{"compound": "isolated Ta adatom on Al(111) under 3% biaxial tensile strain", "method": "transition-state theory on RPBE", "remark": "not checked against measurements; the prefactor is assumed, and may be tenfold off", "adatom-surface atom exchange rate per path at 25 °C [s⁻¹]": 1.3e+11, "adatom-surface atom exchange rate per path at 100 °C [s⁻¹]": 3.6e+11}
{"compound": "isolated Mn adatom on Ti(0001) under 3% biaxial tensile strain", "method": "transition-state theory on RPBE with PBEsol's prefactor", "remark": "not checked against measurements; functionals disagree on its spin; the prefactor is assumed, and may be tenfold off", "adatom-surface atom exchange rate per path at 25 °C [s⁻¹]": 0.00034, "adatom-surface atom exchange rate per path at 100 °C [s⁻¹]": 0.52, "adatom-surface atom exchange rate per path at 250 °C [s⁻¹]": 2200, "adatom-surface atom exchange rate per path at 400 °C [s⁻¹]": 230000}
{"compound": "lone Si ad-atom on Nb(100)", "method": "transition-state theory on RPBE with r²SCAN+rVV10's prefactor", "remark": "the same calculation in r2SCAN+rVV10 missed its lab check on barriers; the prefactor is assumed, and may be tenfold off", "adatom-surface atom exchange rate per path at 25 °C [s⁻¹]": 3.1e-19, "adatom-surface atom exchange rate per path at 100 °C [s⁻¹]": 6.3e-13, "adatom-surface atom exchange rate per path at 250 °C [s⁻¹]": 1e-05, "adatom-surface atom exchange rate per path at 400 °C [s⁻¹]": 0.098}
{"compound": "isolated W adatom on Cu(100) whose top layer contains Cr at a fraction of 1/4", "method": "transition-state theory on PBEsol", "remark": "not checked against measurements; a lower route may have been missed; the adatom is metastable, as it's lower once it enters or rearranges the surface; functionals disagree on its spin; the added element's arrangement is assumed; the prefactor is assumed, and may be tenfold off", "adatom-surface atom exchange rate per path at 25 °C [s⁻¹]": 14, "adatom-surface atom exchange rate per path at 100 °C [s⁻¹]": 3800, "adatom-surface atom exchange rate per path at 250 °C [s⁻¹]": 2.5e+06, "adatom-surface atom exchange rate per path at 400 °C [s⁻¹]": 9.7e+07}